First-principles data

According to PBEsol, PbSi2C2Sn in P3m1 has an atomic volume of 17 A^3/atom.
According to PBE, intermetallic SnAl2 in P-3m1 (on the lattice of GaAl2) has an electronic density of states near the Fermi level (within about 0.2 eV) of 0.424 states/eV per atom.
At the PBEsol level, intermetallic Co3Pt3Al2 in Fmmm shows an electronic density of states near the Fermi level (within about 0.2 eV) of 1.091 states/eV per atom, a spin polarization near the Fermi level of -73.22 % and a max. atomic spin moment ms of 1.563 μ_B.
At the PBE0@PBE level, Mg2C2O3Te3 in C2 shows a computed bandgap energy of 2.6 eV.
According to PBE+D3(BJ), gold aluminum chloride (AuAlCl4) in C2/m (at 4 GPa) (remark: doubtful) has a direction-averaged hole mass mh (harmonic mean) of 2.401 m_e.
According to LDA, AgSbSSe in R3m has a wavenumber of the lowest-lying optical phonon at the Brillouin zone centre (negative if imaginary) of 31.34 cm^-1.
At the PBE level, fluorite-type CrH2 (remark: not the ground state) shows a ΘD (elastic) of 799.4 K.
According to PBE, intermetallic MgSc in Pm-3m (on the lattice of MgAg) has an electronic density of states near the Fermi level (within about 0.2 eV) of 1.144 states/eV per atom and a mean carrier speed at the Fermi energy of 3.132 10⁵ m/s.